First-principles data

crystal & space group & case & method & surface energy [J/m²] \\
\hline
VRh2Pt & Ama2, No. 40 & (100) surface, 6.5 Å slab & PET-OMat-S (machine-learned potential) & 2.02 \\